According to r2SCAN, an In atom (bonded to 6 O; 2.86 Å from the defect) at interstitial H (charge -1; as a hydroxyl; nearest metals In at 2.5 Å, In at 2.6 Å, In at 2.7 Å, In at 2.9 Å and In at 3.0 Å) in In2O3 in the amorphous state (remark: such values missed their lab check, which had only other elements; a learned potential made the glass; it may ionize in a larger cell; metals trap two of the electrons, and in HSE06 such forms are almost never as stable as charge +1) has a ¹¹⁵In quadrupolar coupling constant C_Q of -347 MHz and a η_Q of 0.33. At the r2SCAN level, an In atom (bonded to 5 O; 2.98 Å from the defect) at interstitial H (charge -1; as H on metal; nearest metals In at 1.8 Å, Zn at 2.2 Å, Zn at 2.5 Å, In at 2.7 Å and In at 3.0 Å) in amorphous ternary oxide containing indium and zinc in a mole ratio of 2 to 1 (remark: such values missed their lab check, which had only other elements; a learned potential made the glass; usually not the lowest form at this charge; includes a lasting rearrangement of the glass) shows a ¹¹⁵In quadrupolar coupling constant C_Q of -164 MHz and a η_Q of 0.75. At the HSE06 on r2SCAN geometries level, an In atom (neighbours O at 2.08, 2.12, 2.14 and 2.18 Å; H at 1.87 Å; nearest metal In at 3.10 Å; 1.87 Å from the defect) at an O vacancy holding two H (charge +2; as one H on metal and a hydroxyl; the missing O was bonded to 2 In and 2 Zn; nearest metals In at 2.1 Å, Zn at 2.1 Å, Zn at 2.4 Å, In at 2.8 Å and Zn at 3.0 Å) in amorphous In-Zn oxide (In:Zn = 1:2) (remark: such values missed their lab check, which had only other elements; a learned potential made the glass) shows a ¹¹⁵In quadrupolar coupling constant C_Q of 278 MHz and a η_Q of 0.23. At the r2SCAN level, an In atom (bonded to 4 O; to 5 O without the defect; 2.69 Å from the defect) at an O vacancy (charge +2; the missing O was bonded to 4 In; nearest metals In at 2.2 Å, In at 2.4 Å, In at 2.5 Å, In at 2.7 Å and In at 3.6 Å) in a-In–Ga–Zn–O with cation ratio In:Ga:Zn = 4:1:1 (remark: such values missed their lab check, which had only other elements; a learned potential made the glass) shows a ¹¹⁵In quadrupolar coupling constant C_Q of 328 MHz and a η_Q of 0.64. According to r2SCAN, an In atom (bonded to 6 O; 2.56 Å from the defect) at interstitial H (charge -1; as a hydroxyl; nearest metals In at 2.6 Å, In at 2.6 Å, Ga at 2.7 Å, In at 2.7 Å and Ga at 3.0 Å) in a-In–Ga–Zn–O with cation ratio In:Ga:Zn = 3:2:1 (remark: such values missed their lab check, which had only other elements; a learned potential made the glass; it may ionize in a larger cell; metals trap two of the electrons, and in HSE06 such forms are almost never as stable as charge +1) has a ¹¹⁵In quadrupolar coupling constant C_Q of -139 MHz and a η_Q of 0.34. At the HSE06 on r2SCAN geometries level, an In atom (bonded to 5 O at 2.08 to 2.17 Å) in amorphous In-Ga-Zn oxide (In:Ga:Zn = 2:3:1) (defect-free, quenched sample 7) (remark: such values missed their lab check, which had only other elements; a learned potential made the glass; the sign means little, as η is near 1) shows a ¹¹⁵In quadrupolar coupling constant C_Q of 169 MHz. According to r2SCAN, an In atom (bonded to 6 O; 3.86 Å from the defect) at interstitial H (charge -1; as H on metal; nearest metals In at 1.8 Å, Zn at 1.9 Å, In at 2.8 Å, Zn at 2.9 Å and In at 2.9 Å) in amorphous ternary oxide containing indium and zinc in a mole ratio of 5 to 1 (remark: such values missed their lab check, which had only other elements; a learned potential made the glass; usually not the lowest form at this charge) has a ¹¹⁵In quadrupolar coupling constant C_Q of -228 MHz and a η_Q of 0.87. At the HSE06 on r2SCAN geometries level, an In atom (bonded to 6 O; 2.50 Å from the defect) at an O vacancy holding two H (charge +2; as one H on metal and a hydroxyl; the missing O was bonded to 4 In; nearest metals In at 2.1 Å, In at 2.2 Å, In at 2.5 Å, In at 2.6 Å and Ga at 3.6 Å) in amorphous ternary oxide containing indium and gallium in a mole ratio of 2 to 1 (remark: such values missed their lab check, which had only other elements; a learned potential made the glass) shows a ¹¹⁵In quadrupolar coupling constant C_Q of -284 MHz.